DFT results

amorphous Si64H27N9 (mass density 2.388 g cm⁻³)
functional: r2SCAN+rVV10
remark: a learned potential made the glass
E-modulus: 107 GPa
average coordination number: 3.90
mean bond length: 2.207 Å
formation energy relative to the pure elements: 0.0721 eV/atom
pressure (p): 6.0 GPa

amorphous C66H29Si5 at 1.727 g/cm³
functional: r2SCAN+rVV10
remark: a learned potential made the glass
E-modulus: 101 GPa
average coordination number: 3.23
mean bond length: 1.517 Å
formation energy relative to the pure elements: 0.253 eV/atom
pressure (p): -0.63 GPa

amorphous Si38H32N30 (mass density 1.903 g cm⁻³)
functional: r2SCAN+rVV10
remark: a learned potential made the glass
E-modulus: 65.2 GPa
formation energy relative to the pure elements: -0.531 eV/atom
pressure (p): -0.80 GPa

amorphous Si73H18O9 (mass density 2.232 g cm⁻³)
functional: r2SCAN+rVV10
remark: a learned potential made the glass
E-modulus: 94.0 GPa
average coordination number: 3.78
mean bond length: 2.257 Å
formation energy relative to the pure elements: -0.164 eV/atom
pressure (p): 2.1 GPa

amorphous B80H10N10 (mass density 2.614 g cm⁻³)
functional: r2SCAN+rVV10
remark: a learned potential made the glass
E-modulus: 426 GPa
average coordination number: 5.65
mean bond length: 1.732 Å
formation energy relative to the pure elements: 0.0677 eV/atom
pressure (p): 14 GPa

amorphous Si59C41 (mass density 2.399 g cm⁻³)
functional: r2SCAN+rVV10
remark: a learned potential made the glass
E-modulus: 173 GPa
mean bond length: 2.016 Å
formation energy relative to the pure elements: 0.300 eV/atom
pressure (p): -8.9 GPa

amorphous Si85N10C5 at 2.478 g/cm³
functional: r2SCAN+rVV10
remark: a learned potential made the glass
E-modulus: 133 GPa
mean bond length: 2.219 Å
formation energy relative to the pure elements: 0.0849 eV/atom
pressure (p): 0.62 GPa

amorphous N47Si38H15 (mass density 2.810 g cm⁻³)
functional: r2SCAN+rVV10
remark: a learned potential made the glass
E-modulus: 218 GPa
mean bond length: 1.768 Å
formation energy relative to the pure elements: -0.874 eV/atom
pressure (p): -1.7 GPa

amorphous In5Sb5Te90
functional: r2SCAN+rVV10
remark: a learned potential made the glass
E-modulus: 20.8 GPa
average coordination number: 2.49
formation energy relative to the pure elements: 0.0526 eV/atom

amorphous Si57C43 (mass density 2.564 g cm⁻³)
functional: r2SCAN+rVV10
remark: a learned potential made the glass
E-modulus: 214 GPa
mean bond length: 1.994 Å
formation energy relative to the pure elements: 0.227 eV/atom
pressure (p): -8.2 GPa

amorphous Si68B32 (mass density 2.209 g cm⁻³)
functional: r2SCAN+rVV10
remark: a learned potential made the glass
E-modulus: 123 GPa
average coordination number: 4.43
mean bond length: 2.157 Å
formation energy relative to the pure elements: 0.311 eV/atom
pressure (p): -3.6 GPa

amorphous Si57N43 at 2.733 g/cm³
functional: r2SCAN+rVV10
remark: a learned potential made the glass
E-modulus: 197 GPa
average coordination number: 3.56
mean bond length: 1.925 Å
formation energy relative to the pure elements: -0.684 eV/atom
pressure (p): -3.4 GPa

amorphous Si56H37C7 (mass density 2.215 g cm⁻³)
functional: r2SCAN+rVV10
remark: a learned potential made the glass
E-modulus: 89.6 GPa
average coordination number: 4.03
mean bond length: 2.291 Å
formation energy relative to the pure elements: 0.154 eV/atom
pressure (p): 7.2 GPa

amorphous C43H32B25 (mass density 2.374 g cm⁻³)
functional: r2SCAN+rVV10
remark: a learned potential made the glass
E-modulus: 311 GPa
average coordination number: 4.04
mean bond length: 1.577 Å
formation energy relative to the pure elements: 0.287 eV/atom
pressure (p): 21 GPa

amorphous B58Si25H9C8 at 1.872 g/cm³
functional: r2SCAN+rVV10
remark: a learned potential made the glass
E-modulus: 119 GPa
average coordination number: 4.97
mean bond length: 1.903 Å
formation energy relative to the pure elements: 0.293 eV/atom
pressure (p): -4.4 GPa

amorphous Si77C23 (mass density 2.181 g cm⁻³)
functional: r2SCAN+rVV10
remark: a learned potential made the glass
E-modulus: 114 GPa
mean bond length: 2.181 Å
formation energy relative to the pure elements: 0.326 eV/atom
pressure (p): -5.5 GPa

amorphous C45N28Si27 (mass density 2.998 g cm⁻³)
functional: r2SCAN+rVV10
remark: a learned potential made the glass
E-modulus: 313 GPa
average coordination number: 3.47
mean bond length: 1.662 Å
formation energy relative to the pure elements: -0.179 eV/atom
pressure (p): 6.2 GPa

amorphous B51C49 (mass density 1.772 g cm⁻³)
functional: r2SCAN+rVV10
remark: a learned potential made the glass
E-modulus: 168 GPa
average coordination number: 3.68
mean bond length: 1.605 Å
formation energy relative to the pure elements: 0.413 eV/atom
pressure (p): -3.2 GPa

amorphous Si68H32 (mass density 2.124 g cm⁻³)
functional: r2SCAN+rVV10
remark: a learned potential made the glass
E-modulus: 82.9 GPa
average coordination number: 4.00
mean bond length: 2.332 Å
formation energy relative to the pure elements: 0.215 eV/atom
pressure (p): 3.4 GPa

amorphous C52H37Si11 (mass density 1.723 g cm⁻³)
functional: r2SCAN+rVV10
remark: a learned potential made the glass
E-modulus: 80.3 GPa
average coordination number: 3.45
mean bond length: 1.654 Å
formation energy relative to the pure elements: 0.168 eV/atom
pressure (p): 1.4 GPa

amorphous Si64N36 (mass density 2.362 g cm⁻³)
functional: r2SCAN+rVV10
remark: a learned potential made the glass
E-modulus: 147 GPa
average coordination number: 3.56
mean bond length: 2.017 Å
formation energy relative to the pure elements: -0.489 eV/atom
pressure (p): -5.9 GPa

amorphous C58H42 (mass density 2.018 g cm⁻³)
functional: r2SCAN+rVV10
remark: a learned potential made the glass
E-modulus: 167 GPa
average coordination number: 3.48
mean bond length: 1.486 Å
formation energy relative to the pure elements: 0.172 eV/atom
pressure (p): 12 GPa

amorphous Si95N5 (mass density 2.273 g cm⁻³)
functional: r2SCAN+rVV10
remark: a learned potential made the glass
E-modulus: 113 GPa
mean bond length: 2.327 Å
formation energy relative to the pure elements: 0.202 eV/atom
pressure (p): -1.8 GPa

amorphous B34Si31N19H16 (mass density 2.204 g cm⁻³)
functional: r2SCAN+rVV10
remark: a learned potential made the glass
E-modulus: 133 GPa
average coordination number: 4.12
mean bond length: 1.882 Å
formation energy relative to the pure elements: -0.205 eV/atom
pressure (p): 0.55 GPa